Calculated properties

Crystal & Symmetry & Case & Functional & Valence band maximum below the vacuum level [eV] \\
\hline
In2Ga3P4As & Cm & (010) surface, 8.0 Å film & HSE06 hybrid DFT & 5.63 \\